Calculated properties

Formula	Symmetry	Functional	Result	experiment
NaIrSn4	I4/mcm	r²SCAN	volumetric mass density 7.75 g cm⁻³; atomisation energy per atom 3.72 eV/atom; DOS at the Fermi level 0.22 per eV per atom	-
CoRbO2	Pnma, #62	r2SCAN+U	volumetric mass density 4.33 g cm⁻³; formation energy with respect to competing phases 16 meV per atom	CoRbO2 (orthorhombic, Pbca): density = 4.46 g/cm³ (powder, directly measured, not X-ray density)